Simulation summary

K3NbO8 [I-42m] (-1% biaxial strain in the (110) plane) was studied in optB88-vdW, where its calculated band gap equals 2.76 eV.
Within PW91, BeCu2Ni [P4/mmm, #123] (in the unit cell of NiCu2Zn) is found to have a calculated band gap of 0.00 eV.